DFT results

r2SCAN+rVV10 run on short-circuited V(001)/PbTiO3(001)/V(001) capacitor with a tetragonal P4mm film, 17 cation planes thick, ending in PbO, bcc V strained to fit the film, abrupt single-domain model, at the interface that the polarization points toward (remark: not checked against measurements; the electrode is strained by up to 7.9%) finished: areal density of O(film)–V(electrode) contacts = 6.6 per nm², minimum O(film)–V(electrode) interatomic distance d_min = 1.98 Å, average contact length d_avg from oxygen in the film to vanadium in the electrode = 1.98 Å, areal density of Pb(film)–V(electrode) contacts = 33.2 per nm², minimum Pb(film)–V(electrode) interatomic distance d_min = 2.66 Å, average contact length d_avg from lead in the film to vanadium in the electrode = 3.19 Å